Computed values

compound & case & theory & remark & result \\
\hline
amorphous phase of Hf$_{2}$Si$_{2}$O$_{5}$N$_{2}$ & reaction Si-N + H2 → Si-H + H-N of one molecule with one Si-N bond, at one 1.74 Å bond picked as typical, with the attacked Si bonded to 1 O and 3 N, and the leaving N to 2 Si and 1 Hf at angles of 91° and 138° to the bond, in the product & r2SCAN+rVV10 & a learned potential made the glass; the attacked bond doesn't fully break & net atomic charge on the attacked Si (Bader) 3.04 e; Bader charge of the leaving nitrogen -1.84 e; net atomic charge of the molecule's attacking H from Bader analysis -0.70 e; net atomic charge of the transferred H from Bader analysis 0.42 e \\
non-crystalline silicon oxycarbide containing 9 atom % C but no H (simulation cell Si$_{42}$C$_{10}$O$_{64}$) & reaction Si-C + HCl → Si-Cl + H-C of one molecule with one Si-C bond, at one 1.88 Å bond picked for a low product, with the attacked Si bonded to 3 O and 1 C, and the leaving C to 4 Si at angles of 108°, 110° and 128° to the bond, before the molecule comes & r2SCAN+rVV10 & the glass is a bond-switching model & net atomic charge on the attacked Si (Bader) 3.13 e; Bader charge of the leaving carbon -2.72 e \\
Si$_{52}$N$_{56}$H$_{16}$ supercell representing Si-rich amorphous SiN:H with 13 at% H & reaction Si-H + H2 → Si-H + H2 of one molecule with one Si-H bond, at one 1.46 Å bond picked as typical, with the attacked Si bonded to 1 H, 2 N and 1 Si, and the leaving H to 1 Si, before the molecule comes & r2SCAN+rVV10 & the glass is a bond-switching model & net atomic charge on the attacked Si (Bader) 2.29 e; Bader charge of the leaving hydrogen -0.67 e \\
amorphous organosilicate dielectric (SiCOH) with a CH$_{2}$ bridge fraction of 0.25 (model composition Si$_{32}$C$_{16}$O$_{48}$H$_{32}$) & reaction Si-C + H2S → Si-SH + H-C of one molecule with one Si-C bond, product state for one representative 1.86 Å Si–C bond, attacked Si initially coordinated by 2 O and 2 C, leaving C by 2 H and 2 Si at 107°, 110° and 115° to that bond & r2SCAN+rVV10 & the glass is a bond-switching model & net atomic charge on the attacked Si (Bader) 2.96 e; Bader charge of the leaving carbon -0.67 e; Bader effective charge of the S atom originating from the molecule -0.66 e; net atomic charge of the transferred H from Bader analysis 0.00 e \\
amorphous phase of CaMgSi$_{2}$O$_{6}$ & reaction Si-O + NH3 → Si-NH2 + H-O of one molecule with one Si-O bond, at one 1.62 Å bond picked for a low transition state, with the attacked Si bonded to 4 O, and the leaving O to 1 Si, 2 Mg and 1 Ca at angles of 77°, 96° and 147° to the bond, before the molecule comes & r2SCAN+rVV10 & a learned potential made the glass & net atomic charge on the attacked Si (Bader) 3.18 e; Bader charge of the leaving oxygen -1.62 e \\
amorphous phase of MgSiO$_{3}$ & reaction Si-O + HCl → Si-Cl + H-O of one molecule with one Si-O bond, bare glass, at a typical 1.62 Å Si–O bond, attacked Si bonded to 4 O, leaving O to 1 Si and 2 Mg at 97° and 129° to the bond & r2SCAN+rVV10 & a learned potential made the glass & net atomic charge on the attacked Si (Bader) 3.21 e; Bader charge of the leaving oxygen -1.64 e \\
amorphous SiOCN with 11 at.% H (Si$_{40}$O$_{40}$N$_{18}$C$_{10}$H$_{14}$ model) & reaction Si-O + HCl → Si-Cl + H-O of one molecule with one Si-O bond, at one 1.66 Å bond picked as typical, with the attacked Si bonded to 2 O, 1 N and 1 C, and the leaving O to 2 Si at an angle of 120° to the bond, before the molecule comes & r2SCAN+rVV10 & the glass is a bond-switching model & net atomic charge on the attacked Si (Bader) 3.07 e; Bader charge of the leaving oxygen -1.63 e \\
amorphous Si2N2O & reaction Si-N + CH3OH → Si-OCH3 + H-N of one molecule with one Si-N bond, at one 1.72 Å bond picked as typical, with the attacked Si bonded to 4 N, and the leaving N to 3 Si at angles of 118° and 128° to the bond, with the molecule beside it, before it reacts & r2SCAN+rVV10 & a learned potential made the glass & net atomic charge on the attacked Si (Bader) 3.12 e; Bader charge of the leaving nitrogen -2.29 e; Bader effective charge of the O atom originating from the molecule -1.34 e; net atomic charge of the transferred H from Bader analysis 0.66 e \\
amorphous silicon oxyfluoride (SiOF) whose F atomic fraction is 7% (represented by Si$_{36}$F$_{8}$O$_{68}$) & reaction Si-F + H2S → Si-SH + HF of one molecule with one Si-F bond, at one 1.58 Å bond picked for a low transition state and for a low product, with the attacked Si bonded to 1 F and 3 O, and the leaving F to 1 Si, in the product & r2SCAN+rVV10 & the glass is a bond-switching model & net atomic charge on the attacked Si (Bader) 3.14 e; Bader effective charge of the S atom originating from the molecule -0.66 e \\
amorphous phase of Y$_{2}$Si$_{2}$O$_{7}$ & reaction Si-O + NH3 → Si-NH2 + H-O of one molecule with one Si-O bond, at one 1.61 Å bond picked for a low transition state, with the attacked Si bonded to 4 O, and the leaving O to 1 Si and 2 Y at angles of 88° and 141° to the bond, with the molecule beside it, before it reacts & r2SCAN+rVV10 & a learned potential made the glass; other bonds change too & net atomic charge on the attacked Si (Bader) 3.22 e; Bader charge of the leaving oxygen -1.56 e; Bader effective charge of the N atom originating from the molecule -1.34 e; net atomic charge of the transferred H from Bader analysis 0.45 e \\
amorphous hydrogenated silicon carbide (a-SiC:H) containing 42 at.% hydrogen (Si$_{40}$C$_{44}$H$_{60}$ model) & reaction Si-CH3 + H2S → Si-SH + CH4 of one molecule with one Si-CH3 bond, transition state, typical 1.86 Å bond, attacked Si [4 C], leaving C [3 H, 1 Si, 107°, 113° and 114° to the bond] & r2SCAN+rVV10 & the glass is a bond-switching model; the highest of 2 saddles & net atomic charge on the attacked Si (Bader) 2.34 e; Bader charge of the leaving carbon -0.06 e; Bader effective charge of the S atom originating from the molecule -0.50 e; net atomic charge of the transferred H from Bader analysis 0.10 e \\
hydrogenated amorphous silicon, with 10% H (modelled as H12Si108) & reaction Si-Si + H2S → Si-SH + H-Si of one molecule with one Si-Si bond, at one 2.45 Å bond picked for a low product, with the attacked Si bonded to 1 H and 3 Si, and the leaving Si to 4 Si at angles of 109°, 119° and 122° to the bond, with the molecule beside it, before it reacts & r2SCAN+rVV10 & a learned potential made the glass & net atomic charge on the attacked Si (Bader) 0.45 e; Bader charge of the leaving silicon 0.04 e; Bader effective charge of the S atom originating from the molecule 0.05 e; net atomic charge of the transferred H from Bader analysis -0.04 e \\